DFT results

Formula; Space group; Case; Method; Remark; Result
SrZnOTe(11-20); P6_3mc; 6.2 Å film; HISS; -; computed minimum direct energy gap 3.569 eV
LaAg5; F-43m; V_Ag^× center (6-fold site), 24-atom cell, La-rich; HSE; doubtful: it includes the strain energy of another functional's geometry; defect formation enthalpy ΔHf 0.42 eV
Zr2CoS4(010); Cm; 5.4 Å film; r²SCAN; doubtful; E_vac − E_CBM 4.46 eV
Hf2Co6B; Fm-3m; -; PBEsol+SOC; -; "DOS near EF (about ±0.2 eV) 0.765 states/eV per atom; largest on-site spin moment 0.460 Bohr magnetons; maximum absolute local orbital moment 0.028 Bohr magnetons"